HSE gives $\mathrm{Fe_{Al}}$ in rhombohedral LaAlO$_{3}$ (remark: this charge state isn't settled) a nearest-neighbor Fe-O distance (charge state 0) of 1.97 Å, a Δr(Fe) from the lattice site, q = 0 of 0.00 Å, a nearest-neighbor Fe-O distance (charge state -1) of 2.02 Å and a Δr(Fe) from the lattice site, q = -1 of 0.00 Å.
DD-RSH-CAM predicts that $\mathrm{Fe_{i}}$ in cubic Dy$_{2}$O$_{3}$ has a nearest-neighbor Fe-O distance (charge state +4) of 1.98 Å, a nearest-neighbor Fe-O distance (charge state +3) of 1.84 Å, a nearest-neighbor Fe-O distance (charge state +2) of 2.07 Å, a nearest-neighbor Fe-O distance (charge state +1) of 2.26 Å, a nearest-neighbor Fe-O distance (charge state 0) of 2.26 Å and a nearest-neighbor Fe-O distance (charge state -1) of 2.04 Å.